formula; case; functional; remark; result
initially clean Cu(111) with 1.5 O atoms added per nm²; recoil ejection of O from the surface, outermost O atom with 3 O-Cu bonds to the surface, 5.02 eV recoil along the outward surface normal, 0.66 nm² cell, 0 K, single trajectory; r2SCAN molecular dynamics; may be off, as the trajectory didn't conserve energy well; "magnetic moment within the O's atomic spheres (at 7.23 fs) 0.00 μB; magnetic moment within the O's atomic spheres (at 16.52 fs) 0.86 μB; magnetic moment within the O's atomic spheres (at 30.03 fs) 1.16 μB; magnetic moment within the O's atomic spheres (at 47.73 fs) 1.33 μB; magnetic moment within the O's atomic spheres (at 71.73 fs) 1.38 μB"
monolayer of MoS2, then modified (S replaced by 2 O: 2.9 per nm²); recoil ejection of O from the surface, 1.40 nm² slab at 0 K, outermost O with 1 bond to substrate Mo, launched at 7.327 eV along the outward normal, single run; r2SCAN molecular dynamics; -; "magnetic moment within the O's atomic spheres (at 6.16 fs) 0.71 μB; magnetic moment within the O's atomic spheres (at 14.32 fs) 1.07 μB; magnetic moment within the O's atomic spheres (at 25.3 fs) 1.26 μB; magnetic moment within the O's atomic spheres (at 39.79 fs) 1.37 μB; magnetic moment within the O's atomic spheres (at 60.45 fs) 1.47 μB"